DFT results

Compound & Symmetry & System & Theory & Remark & Result \\
\hline
gaseous Ag(N2) & - & name: (dinitrogen)silver & binary-encounter-Bethe (BEB) theory on Hartree-Fock orbitals with an ωB97M-V threshold & not checked against measurements; Hartree-Fock's electronic state may differ from DFT's & total ionization cross section at an incident electron energy of 50 eV 7.28 Å²; total ionization cross section at an incident electron energy of 70 eV 7.78 Å²; total ionization cross section at an incident electron energy of 100 eV 7.76 Å²; total ionization cross section at an incident electron energy of 200 eV 6.57 Å²; total ionization cross section at an incident electron energy of 500 eV 4.13 Å²; total ionization cross section at an incident electron energy of 1000 eV 2.58 Å² \\
amorphous indium gallium oxide (1:1 In:Ga) with one O replaced by N & - & O site whose first shell was Ga (1.89, 1.92, 2.20 Å) and In (2.16 Å), electron chemical potential at the CBM, atomic chemical potentials set by ½N2 and ½O2 & HSE06 hybrid DFT & a learned potential made the glass; not checked against measurements, and a related check on crystals missed; one site in one model & E^f (q = -1) 3.87 eV \\
clean Mo(110) surface & - & reaction GaCl3 → GaCl2* + Cl* at a full inhibitor layer of butanethiol (bound by BuSH → C4H9S* + ½ H2; 5.9 per nm²), less one molecule per cell,, 10 Pa gas pressure, 1.54 nm² cell & transition-state theory on rev-vdW-DF2//r2SCAN+rVV10 & not checked against measurements; from a constrained structure, not a true saddle; other bonds change too; the inhibitors move aside, over an unknown barrier; the top may be a constrained point on the way into the layer; with estimated vibrations & log10(k_rev/s⁻¹) at 250 °C -9.1 \\
the reaction Ta(CH2)(CH3)2Cl2* → Ta(CH3)2Cl2* + CH2* on Al-terminated Al3Ta(110) & - & - & harmonic transition-state theory on rev-vdW-DF2 & this method missed its lab check on barriers & log10 of the rate constant of the forward reaction in s⁻¹ at 200 °C 7.6; log10 of the rate constant of the forward reaction in s⁻¹ at 300 °C 8.4; log10 of the rate constant of the forward reaction in s⁻¹ at 400 °C 8.9; 300 °C reverse rate constant per site at unit coverages, log10(k/s⁻¹) 3.6 \\
[Fe(H2O)6]2+ cation in aqueous media & - & octahedral environment, total spin 2 & B3LYP-D4/C-PCM with no outer waters & - & maximum harmonic frequency ω_max 3833 cm-1 \\
conversion of Si2H6* and Cl* into SiH3SiH2* and HCl* over the silicon-terminated (10-11) facet of hexagonal MoSi2 & - & - & harmonic transition-state theory on optB88-vdW//rev-vdW-DF2 & the same calculation in rev-vdW-DF2 missed its lab check on barriers & log₁₀(k1/s⁻¹), forward step, per site with θ = 1 for each adsorbed reactant, T = 200 °C -6.3; log₁₀(k1/s⁻¹), forward step, per site with θ = 1 for each adsorbed reactant, T = 300 °C -3.0; log₁₀(k1/s⁻¹), forward step, per site with θ = 1 for each adsorbed reactant, T = 400 °C -0.7 \\
the gas-phase reaction SiCl3(OSiMe3) → SiCl3 + OSiMe3 & - & - & r2SCAN-D4//PBE0-D3(BJ) & not checked against measurements & BDE at 298 K 535.7 kJ/mol \\
gas-phase formation of Ir(CH3O)Cl2 and HCl from IrCl3 and CH3OH by protonolysis & - & - & PW6B95-D3(BJ)//ωB97X-D3(BJ) & the same calculation in ωB97M-V missed its lab check on transition metals' reaction enthalpies; a ground state's spin is unsure; strong spin-orbit coupling is left out & 298 K reaction enthalpy 23.0 kJ/mol \\
gas-phase dissociative electron attachment e⁻ + n-C3F7 → CF3CF2CF⁻ + F & - & parent molecule: heptafluoropropyl radical & r2SCAN-D4//ωB97X-D3(BJ) & not checked against measurements & thermochemical reaction threshold ΔE(0 K) 2.86 eV \\
process InFCl2(g) + e⁻ → InFCl(g) + Cl⁺(g) + 2e⁻ & - & - & ωB97M-V//ωB97X-D3(BJ) & not checked against measurements & thermochemical reaction threshold ΔE(0 K) 16.64 eV \\
tungsten silicide & I4/mmm, No. 139 & free-standing (001) slab, 1.17 nm thick,, 9 atomic layers, Si termination top and bottom, bulk-truncated d12(Si–W) = 1.29 Å & PBEsol + non-self-consistent spin-orbit coupling on rescaled r2SCAN geometries & - & electronic density of states at the Fermi energy, N(EF) 0.538 states/(eV atom) \\
non-crystalline Ga-Zn oxide of metal composition Ga:Zn = 1:5 & - & Ga atom (neighbours O at 1.80, 1.83 and 1.84 Å; nearest metal Zn at 2.88 Å; 1.89 Å from the defect) at an O vacancy (charge +1; the missing O was bonded to 2 Ga and 1 Zn; nearest metals Ga at 1.6 Å, Ga at 1.9 Å, Zn at 2.2 Å, Zn at 3.0 Å and Zn at 3.4 Å) & LAK on r2SCAN geometries & a learned potential made the glass; the structure isn't a minimum in HSE06; this form is never the stable one in HSE06 & integrated s spin density within the atom's PAW sphere 0.013 electrons; atomic p spin population (PAW sphere) 0.035 electrons; d spin density integrated over the atom's PAW sphere 0.013 electrons \\
clean SnO2(110) (rutile) & - & reaction Sn* + 4 Hacac(g) → Sn vacancy holding 4 H + Sn(acac)4(g) at a top Sn atom (originally bonded to 5 O), lateral cell area of 1.29 nm² & r2SCAN+rVV10 & this method missed its lab check on which materials etch; sensitive to the slab's thickness & overall reaction energy, normalized per atom removed -1.40 eV \\
SrTiO3–LaAlO3 perovskite superlattice with (001) orientation & - & alternating layers 1 and 1 cation planes thick, unstressed, P4bm structure, pseudocubic setting with a ≤ b & DFT-LDA & not checked against measurements; omits the quantum motion that keeps real SrTiO3 non-polar & average a-axis polar displacement of titanium atoms 0.000 Å; average Ti polar off-centering along b 0.000 Å; mean polar off-centring of titanium along the c axis 0.044 Å; polarization estimated from nominal ionic charges 0.5 μC/cm2 \\
the gas-phase reaction SiMe3(OSiH3) → SiMe3 + OSiH3 & - & - & a collision-limit estimate on r2SCAN-D4//PBE0-D3(BJ) & not checked against measurements & log10 of an upper bound on the high-pressure rate constant in s⁻¹ at 200 °C -40.7; log10 of an upper bound on the high-pressure rate constant in s⁻¹ at 300 °C -30.3; log10 of an upper bound on the high-pressure rate constant in s⁻¹ at 400 °C -23.0 \\
α-Al2O3 & R-3c & Y on Al's site next to interstitial H, charge +1, C1 symmetry, local vibrational mode: the 2nd highest of 3, a bend or wag of H across its bond to O & PBEsol at r2SCAN's lattice & - & harmonic frequency 1242 cm-1 \\
gaseous AlEt2 & - & name: diethylaluminium & CCSD(T)//ωB97X-D3(BJ) & not checked against measurements & VIE 6.84 eV; vertical EA 0.79 eV; electron affinity (adiabatic) 1.08 eV; vertical detachment energy of the anion 1.28 eV \\
amorphous Si4O5N2 & - & one NH3 molecule, at one cell's bottleneck, in a ring of 8 Si, 4 N and 4 O atoms, centred 1.95 Å from the nearest atom of the undisturbed glass, closest contact H to O 2.32 Å, at the transition state & r2SCAN+rVV10 & a learned potential made the glass & rigid-host harmonic frequency ω of guest mode 7 (in descending order of frequency) 480 cm-1; rigid-host harmonic frequency ω of guest mode 8 (in descending order of frequency) 470 cm-1; rigid-host harmonic frequency ω of guest mode 9 (in descending order of frequency) 300 cm-1; rigid-host harmonic frequency ω of guest mode 10 (in descending order of frequency) 240 cm-1; rigid-host harmonic frequency ω of guest mode 11 (in descending order of frequency) 190 cm-1 \\
SiHF on a NiSi(010) surface terminated by both Ni and Si atoms (indexed with b < a < c) & - & - & rev-vdW-DF2 & - & net atoms-in-molecules (AIM) charge of the adsorbate -0.12 e; ΔΦ_ads at an area of 1.16 nm² per adsorbate 0.21 eV; ω_max of the adsorbate (harmonic) 1520 cm-1 \\
elemental potassium & Cmcm, No. 63 & crystal structure from r²SCAN, cell edges a, b, c in order of increasing length & HSE06 hybrid DFT & in the main functional it relaxed into a higher symmetry & areal ballistic conductance for transport normal to the (001) plane 0.326 ×10¹⁵ S/m²; areal ballistic conductance for transport normal to the (100) plane 0.326 ×10¹⁵ S/m²; areal ballistic conductance for transport normal to the (010) plane 0.326 ×10¹⁵ S/m²; areal ballistic conductance for transport normal to the (110) plane 0.326 ×10¹⁵ S/m²; areal ballistic conductance for transport normal to the (101) plane 0.326 ×10¹⁵ S/m²; areal ballistic conductance for transport normal to the (011) plane 0.326 ×10¹⁵ S/m² \\
gaseous GaMe3(OMe2) & - & name: (dimethyl ether)trimethylgallium & ωB97M-V//ωB97X-D3(BJ) & not checked against measurements; the ion is at best metastable; a dipole-bound anion wouldn't show in this basis & EA_ad (anion is a loosely bound fragment complex) -0.55 eV \\
non-crystalline Ga-Zn oxide of metal composition Ga:Zn = 1:1 & - & Zn atom (bonded to 4 O; to 5 O without the defect; 3.39 Å from the defect) at an O vacancy holding one H (charge +1; as H on metal; the missing O was bonded to 1 Ga and 3 Zn; nearest metals Zn at 1.7 Å, Zn at 1.8 Å, Zn at 2.6 Å, Ga at 3.2 Å and Ga at 3.2 Å) & r2SCAN meta-GGA & such values missed their lab check; a learned potential made the glass; includes a lasting rearrangement of the glass; the sign means little, as η is near 1 & C_Q (e²qQ/h) of ⁶⁷Zn -13.3 MHz; EFG asymmetry parameter η 0.99 \\
reactant complex of the gas-phase protolysis Rh(acac)3 + HCl → Rh(acac)2Cl + Hacac & - & singlet; Hacac: acetylacetone (enol), acac: acetylacetonate & PW6B95-D3(BJ)//ωB97X-D3(BJ) & not checked against measurements & ΔH(298 K) relative to separated reactants -32.8 kJ/mol \\
the reactant complex of the gas-phase reaction MoOF4 + cyclo[CH2SiH2CH2SiH2] → MoO(CH2SiH2CH2SiH2F)F3 & - & singlet; second reactant: a molecular model of a carbosilane ring of two Si; surface modeled: a low-k organosilicate & PBE0-D3(BJ)//ωB97X-D3(BJ) & not checked against measurements & ΔH(298 K) relative to separated reactants -24.3 kJ/mol \\